Simulation summary

* CaSrTi₂O₆ (P4/mmm): r2SCAN lattice constant a 3.886 Å, lattice constant c 7.769 Å, density 4.520 g/cm³, mean distance to the nearest neighbour 2.096 Å, shortest distance from O to its first shell of neighbours 1.918 Å, longest distance from O to its first shell of neighbours 1.967 Å